With hybrid DFT (HSE06), we obtain for NdScO3 (Pnma) a lattice thermal conductivity in its best direction at 300 K by the Boltzmann equation in HSE06 of 5.52 W/(m K). Calculations on Ge1 Hf1 Te4 (Cmc2₁) with vdW-DF3-opt2 yield a density of 7.24 g/cm³ and an energy above competing phases of -3 meV/atom. As measured, it has a density of 7.35 g/cm³ (orthorhombic, 113 K, X-ray density). Calculations on Fe1 Mn1 Sn1 (P-3m1) with DFT (r2SCAN) yield a formation energy of 0.1 eV per atom. Calculations on Cu2MgSiTe4 (I-42m) (gap: HSE06) with MPB, on r²SCAN with the gap of HSE06 yield a shortest wavelength at which a waveguide's dispersion is anomalous of 972 nm. With r²SCAN+rVV10, we obtain for Bi1 Sc2 Te1 (P6₃/mmc) a bulk modulus of 68 GPa. Calculations on MoRe3 (Fm-3m) with DFT (r2SCAN) yield a formation energy of 0.2 eV per atom. With DFT (r2SCAN), we obtain for Mn1 Ni1 P1 (Pnma) a ratio of the second-greatest to the greatest of the three principal plasma energies of 0.79, a share of sunlight that a flat surface absorbs of 48 %, a transmittance of daylight through a film 10 nm thick of 26 %, a plasmonic quality −ε1/ε2 at 633 nm of 0.00, a reflectance at 633 nm of 48 % and a contrast of the reflectance between polarisations at 633 nm of 5 points. With G0W0 from r²SCAN (with r²SCAN's spin-orbit coupling added), we obtain for Bi2 O1 S2 (P4/nmm) a calculated least direct gap by G0W0 with spin-orbit coupling of 0.74 eV and a calculated excess of the least direct gap over the band gap by G0W0 with spin-orbit coupling of 0.00 eV. Calculations on Al1 B1 F2 O3 Ra1 (P-62c) with Boltzmann equation in r²SCAN yield a share of the lattice thermal conductivity that is tunnelling between modes in r2SCAN at 300 K of 5.72 %, a ratio of the best direction's lattice thermal conductivity to the worst's at 300 K by the Boltzmann equation in r2SCAN of 1.32, a lattice thermal conductivity in its worst direction at 300 K by the Boltzmann equation in r2SCAN of 2.67 W/(m K), a mean width of the phonons, as a share of their frequency, in r2SCAN at 300 K of 2.6 % and a mean lattice thermal conductivity at 300 K by the Boltzmann equation in r2SCAN of 3.23 W/(m K). Calculations on RbYP4O12 (C2/c) with hybrid DFT (HSE06) yield a calculated band gap of 7.6 eV. With DFT (r2SCAN), we obtain for wurtsalt ZnZrN2 (P3m1) a lattice thermal conductivity along a at 300 K by the Boltzmann equation in r2SCAN of 8.25 W/(m K), a lattice thermal conductivity along b at 300 K by the Boltzmann equation in r2SCAN of 8.25 W/(m K), a lattice thermal conductivity along c at 300 K by the Boltzmann equation in r2SCAN of 7.39 W/(m K), a free path beyond which half of the heat is carried at 300 K by the Boltzmann equation in r2SCAN of 20.7 nm, a mean lattice thermal conductivity with one isotope of each element at 300 K by the Boltzmann equation in r2SCAN of 8.14 W/(m K) and a share of the heat-carrying phonons' scattering that is by four-phonon collisions at 300 K by the Boltzmann equation in r2SCAN of 10.0 %. With DFT (r2SCAN), we obtain for the (20-3) surface of La2Al7 (C2/m) a work function of 3.6 eV.